Compound; Symmetry; Case; Theory; Remark; Result
CH3C(CH)(O)C(CH)CH2(ads) → CH3C(O)C(CH)CH2(ads) + CH(ads) on Ru(10-11); -; -; RPBE//rev-vdW-DF2; -; energy barrier for the surface reaction from the adsorbed initial state 0.58 eV
monoclinic hafnia; P2_1/c, no. 14; N interstitial, spin magnetic moments of 0 and 1 μB in charge states -1 and -2, respectively; HISS; "a lower electronic state was found; one charge is never the lowest (negative U); from an extrapolated curve; such values missed their lab check"; relaxation energy in charge state -2, from the equilibrium geometry of charge state -1 4.14 eV
low-cristobalite SiO2(101) carrying 4.9 single silanol (≡Si–OH) sites per nm²; -; "etch step (*O)2SiF2 + H2S(g) → (*O)SiF2(SH) + *OH (H2S breaking the Si-O back bond; once the site has reacted with 1 HF), 1.63 nm² surface cell"; HSE06-D3(BJ)//r2SCAN+rVV10; -; "calculated band gap of the thin slab before the reaction step, including surface states 7.72 eV; highest occupied orbital energy of the initial slab on the absolute vacuum scale -9.14 eV; E_LUMO − E_vac of the slab before reaction -1.41 eV; calculated E_g of the thin slab at the TS, surface states included 7.44 eV; calculated post-reaction thin-slab bandgap (products adsorbed, surface states included) 6.70 eV"
Zr replacing a host Nb atom at the 180° domain wall lying in the (11-20) plane of ferroelectric LiNbO3 (R3c); -; Y wall, defect charge -1, fractional position (0.5, 0.5, 0.5) in the non-polar parent's rhombohedral cell, areal density one defect per 82 Å²; r2SCAN on r2SCAN+rVV10 geometries; "not checked against measurements; uncorrected for its images' field, which can attract the wall"; "domain-wall step barrier through the defect, easier direction 0.119 eV; E_a for the wall step through the defect, harder direction 0.120 eV; overall energy barrier for the domain wall to pass the defect, easier direction 0.319 eV; overall migration barrier of the domain wall past the defect in the harder direction 0.320 eV"
CO(ads) on Al3Sc(111) with Al/Sc termination; -; -; r2SCAN+rVV10//rev-vdW-DF2; "the same calculation in rev-vdW-DF2 missed its lab check; some starts fell apart, so it may be short-lived"; "E_ad (negative = bound) -1.15 eV; ΔE_f (vs. CH4(g), H2O(g), H2(g)) 1.92 eV"
gas-phase reaction Mo(cyclo[CH2CHCHCHCHCHCH])(CO)2 + SiH3NHSiH3 → MoH(cyclo[CH2CHCHCHCHCHCH])(N(SiH3)2)(CO)2; -; "second reactant: a molecular model of an imide bridge; surface modeled: silicon nitride"; PW6B95-D3(BJ)//ωB97X-D3(BJ); not checked against measurements; activation enthalpy ΔH‡ at 298 K for the singlet pathway from isolated reactants -3.8 kJ/mol
CoO(iPr-amd) adsorbed on Co(0001); -; iPr-amd: N,N'-diisopropylacetamidinate; r2SCAN+rVV10//rev-vdW-DF2; the same calculation in rev-vdW-DF2 missed its lab check; formation energy relative to Co(s), CH4(g), NH3(g), H2O(g) and H2(g) 5.96 eV
θ-copper dialuminide; -; Ir dopant on a Cu site; DFT (r2SCAN); not checked against measurements; "minimum principal component of the elastic dipole tensor (positive = expansive) 3.0 eV; middle principal value of the elastic dipole tensor P_ij (positive = expands the crystal) 3.0 eV; elastic dipole tensor, max. principal value (> 0 for expansion) 3.3 eV"
5-fold site of α-AlF3(01-12); -; reaction Al(CH3)* + 2 F* → Al vacancy + AlF2(CH3)(g) at a top Al atom (originally bonded to 5 F), 1.92 nm² surface cell; RPBE//r2SCAN+rVV10; "not checked against measurements; a state may be metastable"; energy cost of releasing the etch product from the surface into the gas phase 2.03 eV
bond scission of adsorbed MoOF2 that gives MoOF* and F* on molybdenum (321); -; -; optB88-vdW//rev-vdW-DF2; this method puts whole depositions too far uphill; reaction energy with each species adsorbed separately -0.73 eV
rhombohedral yttrium oxyfluoride; -; Ga dopant on an Y site; r2SCAN with HSE06 band edges; "the host's gap may be too narrow; the carriers probably lie mostly on the host's atoms"; "transition level ε(0/2−) measured from the VBM 4.98 eV; transition level ε(0/2−) measured down from the CBM 1.66 eV"
otherwise clean Si(001)-2×1; -; reaction F* + H* → HF(g) (recombinative desorption) at the two atoms of one dimer (Si-F and Ge-H), 2.36 nm² supercell; transition-state theory on HSE06-D3(BJ)//r2SCAN+rVV10; "r2SCAN+rVV10 missed its lab check on barriers; the products lie above the transition state"; "lg(k/s⁻¹) for passage through the transition state at 400 °C -4.3; lg(k/s⁻¹) for passage through the transition state at 600 °C -0.3; lg(k/s⁻¹) for passage through the transition state at 800 °C 2.2; lg(k/s⁻¹) for passage through the transition state at 1000 °C 4.0"
silicon (Si); -; complex formed by a substitutional C atom and the F interstitial, charge 0, spin 1/2, about Cs symmetry, nucleus: F with 2 Si at 1.75 to 1.83 Å, part of the defect, 1.83 Å from the atom with the most spin; hybrid DFT (HSE06); "this charge is never the stable one; probably depends on the cell's size; rough, as it's sensitive to the k-mesh; in a test radical the isotropic part was over 25% off the all-electron value"; "isotropic part of the fluorine-19 hyperfine coupling 193 MHz; ¹⁹F axial hyperfine parameter (A∥ − a_iso)/2 6.67 MHz"
elementary step CH3OH* → CH3O* + H* on β-Mo2N(001) (Mo/N termination); -; -; rev-vdW-DF2; -; "TS O···H distance (bond cleavage) 1.33 angstrom; imaginary frequency of the transition state (magnitude, rigid slab) 1320 cm⁻¹; net charge on the adsorbate at the saddle point (Bader partitioning) -0.47 e; zero-point energy correction to the forward activation energy -0.24 eV"
a-InGaZnO4 (6.9 OH/nm²); -; "C atom (bonded to 3 H and C; one of 3 alike) of intact adsorbed AlEt3, surface coverage 0.86 nm⁻²"; r2SCAN on r2SCAN+rVV10 geometries; "one small patch, and a learned potential made the glass; the surface is metastable, as it has a lower form; at best metastable, as a reacted form is lower"; "Bader charge on C in the ground state -0.01 e; C Bader charge (core-hole state, incl. hole charge) -1.12 e; number of electrons gained by the adsorbate on core-hole formation from Bader analysis, which overestimates the charge transfer 0.06; max–min spread in initial-state C 1s chemical shifts among like atoms 0.15 eV"
W monomer on W(110); -; -; RPBE; the same calculation in r2SCAN+rVV10 missed its lab check on metal adatoms; adsorption energy relative to the free atom (negative = bound) -6.520 eV